Calculations on Zr₆CN₂(101̄0) surface [P3̄1m, no. 162] (9.8 Å film) with SOGGA (remark: doubtful: it includes the strain energy of another functional's geometry) yield an E_surf of 2.16 J m-2.

With PBEsol, we obtain for Al₄NiPtIr₂(110) surface [P4mm, no. 99] (8.3 Å film) an E_surf of 1.88 J m-2.

Calculations on Ga₃PAs₂(110) surface [C222₁, no. 20] (5.3 Å film) with r²SCAN+SOC (remark: doubtful: it includes the strain energy of another functional's geometry) yield an E_surf of 0.98 J m-2.

Calculations on VCaGe₃(101̄0) surface [P6₃/mmc, no. 194] (5.3 Å film) with PET-OMAD-S (machine-learned potential) yield an E_surf of 0.92 J m-2.

With N12, we obtain for WZn₂MgN₄(100) surface [I4̄2m, no. 121] (11.7 Å film) (remark: doubtful: it includes the strain energy of another functional's geometry) an E_surf of 2.14 J m-2.

With HSEsol, we obtain for Ni₅Pt₄(100) surface [I4/mmm, no. 139] (7.8 Å film) (remark: doubtful: it includes the strain energy of another functional's geometry) an E_surf of 1.97 J m-2.

With MACE-MPA-0 (machine-learned potential), we obtain for AlNi₂Nb(110) surface [P4/mmm, no. 123] (13.7 Å film) an E_surf of 1.91 J m-2.

With optB86b-vdW, we obtain for the (110) surface of Pd3In2Sb [Cmcm] (12.2 Å film) (remark: doubtful: it includes the strain energy of another functional's geometry) an E_surf of 1.09 J m-2.

With SOGGA, we obtain for bismuth oxysulfide(100) surface [Pnnm, no. 58] (3.8 Å film) (remark: doubtful: it includes the strain energy of another functional's geometry) an E_surf of 0.43 J m-2.

Calculations on AlIn₂PAs₂(100) surface [I4̄m2, no. 119] (4.2 Å film) with HSE06 yield an E_surf of 0.53 J m-2.

With HSE06, we obtain for AuLa(001) surface [Pnma, no. 62] (11.8 Å film) (remark: doubtful: it includes the strain energy of another functional's geometry) an E_surf of 1.02 J m-2.

With r²SCAN+D3(BJ)-ATM, we obtain for SnZnSc(100) surface [Pnma, no. 62] (13.3 Å film) an E_surf of 1.44 J m-2.

Calculations on ordered MgSe₀.₅Te₀.₅(112̄0) surface [P3m1, no. 156] (6.6 Å film) with SevenNet-0 (machine-learned potential) yield an E_surf of 0.34 J m-2.

With HSE06, we obtain for GaNi₂Pt(100) surface [I4̄m2, no. 119] (5.6 Å film) (remark: doubtful: it includes the strain energy of another functional's geometry) an E_surf of 1.90 J m-2.

With EAM (force field), we obtain for Al₃PdTa₂(101̄0) surface [P6₃/mmc, no. 194] (4.5 Å film) an E_surf of 1.24 J m-2.

With HSE06, we obtain for the (110) surface of MgAgP [F-43m] (4.3 Å film) an E_surf of 0.65 J m-2.

Calculations on InSbSe₃(100) surface [Pnma, no. 62] (10.1 Å film) with PBEsol yield an E_surf of 0.29 J m-2.

With r²SCAN+rVV10+SOC, we obtain for Pd₂Pt₃Ba₈(110) surface [C2/m, no. 12] (15.3 Å film) (remark: doubtful: it includes the strain energy of another functional's geometry) an E_surf of 0.54 J m-2.

With PBEsol, we obtain for TaFr₂Cl₆(111) surface [Fm3̄m, no. 225] (12.0 Å film) an E_surf of 0.07 J m-2.

Calculations on the (110) surface of ScZrN2 [P4/mmm] (11.3 Å film) with HSE06 (remark: doubtful: it includes the strain energy of another functional's geometry) yield an E_surf of 1.56 J m-2.

With TM, we obtain for Ge₂Bi₂Se₅(010) surface [Cm, no. 8] (11.5 Å film) (remark: doubtful: it includes the strain energy of another functional's geometry) an E_surf of 0.19 J m-2.

With PBEsol, we obtain for CuAg₃(112̄0) surface [P6̄m2, no. 187] (7.0 Å film) (remark: doubtful: the cells may differ in a second way, such as a distortion that only some of them made, so their differences needn't come from the stated change) an E_surf of 1.15 J m-2.

With BLYP, we obtain for NiIrY₂(110) surface [Fm3̄m, no. 225] (4.8 Å film) (remark: doubtful: it includes the strain energy of another functional's geometry) an E_surf of 0.99 J m-2.

With HSE06, we obtain for FeTi₂(110) surface [I4/mmm, no. 139] (6.3 Å film) (remark: doubtful: it includes the strain energy of another functional's geometry) an E_surf of 2.41 J m-2.